hafnium silicon telluride (P4/nmm) was studied in rev-vdW-DF2, where its wavenumber of the lowest-lying optical phonon at the Brillouin zone centre (negative if imaginary) equals 62.47 cm^-1.
RuW2NbO8 (Cmmm) was studied in MACE-MPA-0 (machine-learned potential) (remark: doubtful: it relaxed to a cell whose proportions differ from the given one's by over 8%), where its wavenumber of the lowest-lying optical phonon at the Brillouin zone centre (negative if imaginary) equals 94.18 cm^-1.
Within PET-OMAD-S (machine-learned potential), rutile hafnium dioxide (P42/mnm) is found to have a wavenumber of the lowest-lying optical phonon at the Brillouin zone centre (negative if imaginary) of 31.37 cm^-1.
InAlSb2 (P3m1) was studied in PET-OMAD-S (machine-learned potential), where its wavenumber of the lowest-lying optical phonon at the Brillouin zone centre (negative if imaginary) equals 39.45 cm^-1.
Within PBE+D3(BJ), ordered Sn0.5Ge0.5 (Pmma) (+0.75% [100]/[010] shear strain) is found to have a wavenumber of the lowest-lying optical phonon at the Brillouin zone centre (negative if imaginary) of 44.68 cm^-1.
Within GGA-PBE, LiNiO6Cl (P312) is found to have a wavenumber of the lowest-lying optical phonon at the Brillouin zone centre (negative if imaginary) of 158.0 cm^-1.
Within PET-OMAD-S (machine-learned potential), Cu2NI (C2) is found to have a wavenumber of the lowest-lying optical phonon at the Brillouin zone centre (negative if imaginary) of 29.72 cm^-1.
PdNiAl4 (P4/mmm) was studied in PET-OMat-S (machine-learned potential), where its wavenumber of the lowest-lying optical phonon at the Brillouin zone centre (negative if imaginary) equals 101.2 cm^-1.
ordered Si0.125Ge0.875 (P3m1) (-3% uniaxial deformation along [0001]) was studied in LDA, where its wavenumber of the lowest-lying optical phonon at the Brillouin zone centre (negative if imaginary) equals 46.88 cm^-1.
Within GGA-PBEsol, GaAlP2 (P-4m2) is found to have a wavenumber of the lowest-lying optical phonon at the Brillouin zone centre (negative if imaginary) of 116.9 cm^-1.
VMoN2 (P-3m1) (+1.5% equibiaxial strain in (0001)) was studied in CHGNet 0.3.0 (machine-learned potential), where its wavenumber of the lowest-lying optical phonon at the Brillouin zone centre (negative if imaginary) equals 56.36 cm^-1.
Within PET-MAD-S 1.6+D3(BJ) (machine-learned potential), ZrSSe (C2/m) is found to have a wavenumber of the lowest-lying optical phonon at the Brillouin zone centre (negative if imaginary) of 60.39 cm^-1.